First-principles data

Crystal  Space group  Case  Functional  Remark  Result
Ag2Cd  I4/mmm  -  GGA-PBEsol  doubtful  average nearest-neighbour interatomic distance 2.834 Å
Cl1 N1 Pt2  #77  +1.5% biaxial strain in the (001) plane, other dimensions held  GGA-PBE  -  average nearest-neighbour interatomic distance 2.017 Å; shortest Cl–neighbor distance in the first coordination shell 2.332 Å; first-shell Cl bond distance (max.) 2.489 Å
Mo1 Te4 W1  -  nanosheet, +1% biaxial strain in its plane  GGA-PBEsol  -  average nearest-neighbour interatomic distance 2.725 Å; distance between the outermost atomic planes 4.109 Å; shortest W–neighbor distance in the first coordination shell 2.685 Å; first-shell W bond distance (max.) 2.858 Å
NiTiSb  F-43m  on the lattice of NiMnSb  GGA-PBEsol  -  average nearest-neighbour interatomic distance 2.520 Å; ⟨dNN⟩ (Ti site, 4-fold coordination) 2.520 Å
O6 Si2 Ti1  #21  +2% biaxial strain in the (001) plane, other dimensions held  GGA-PBE  -  average nearest-neighbour interatomic distance 1.665 Å; shortest Si–neighbor distance in the first coordination shell 1.641 Å; first-shell Si bond distance (max.) 1.648 Å
bcc silver  -  -  GGA-PBE  doubtful  average nearest-neighbour interatomic distance 2.860 Å; ⟨dNN⟩ (Ag site, 8-fold coordination) 2.860 Å
PbCdSe2  P3m1  on the lattice of PbCdS2  LDA  -  average nearest-neighbour interatomic distance 2.583 Å; average distance from the Se site to its first coordination shell 2.625 Å
tantalum disulfide  -  nanosheet, +0.8% biaxial strain in its plane  GGA-PBEsol  -  average nearest-neighbour interatomic distance 2.465 Å; distance between the outermost atomic planes 3.096 Å; shortest Ta–neighbor distance in the first coordination shell 2.465 Å; first-shell Ta bond distance (max.) 2.465 Å
N6 Ta1 W4 Zr1  #156  +1.5% biaxial strain in the (0001) plane, other dimensions held  GGA-PBEsol  -  average nearest-neighbour interatomic distance 2.174 Å; shortest Ta–neighbor distance in the first coordination shell 2.217 Å; first-shell Ta bond distance (max.) 2.221 Å
Al4 As1 P1 Sb2  #8  on the lattice of Ga4PAsSb2  GGA-PBEsol  -  average nearest-neighbour interatomic distance 2.461 Å; ⟨dNN⟩ (Al site, 4-fold coordination) 2.528 Å
Al1 Hf1 W1  #187  on the lattice of TiWAl  GGA-PBEsol  -  average nearest-neighbour interatomic distance 2.618 Å; ⟨dNN⟩ (Hf site, 11-fold coordination) 2.783 Å
Si12 Ti1 V4 Zr1  #3  +1.5% shear strain between [100] and [010]  r²SCAN  -  average nearest-neighbour interatomic distance 2.493 Å; shortest V–neighbor distance in the first coordination shell 2.465 Å; first-shell V bond distance (max.) 2.770 Å
Pd1 Pt1 Si2  #11  on the lattice of PdNiSi2  GGA-PBE  -  average nearest-neighbour interatomic distance 2.394 Å; ⟨dNN⟩ (Pt site, 10-fold coordination) 2.600 Å
CsCl-type AuLi  -  -  GGA-PBEsol  doubtful  average nearest-neighbour interatomic distance 2.667 Å; ⟨dNN⟩ (Li site, 8-fold coordination) 2.667 Å
Ba2 O6 Sn1 Ti1  #25  on the lattice of Pb2TiSnO6  GGA-PBEsol  -  average nearest-neighbour interatomic distance 2.117 Å; ⟨dNN⟩ (Ba site, 8-fold coordination) 2.824 Å
B2 N1 P1  #160  +2% biaxial strain in the (0001) plane, other dimensions held  GGA-PBE  -  average nearest-neighbour interatomic distance 1.711 Å; shortest N–neighbor distance in the first coordination shell 1.589 Å; first-shell N bond distance (max.) 1.788 Å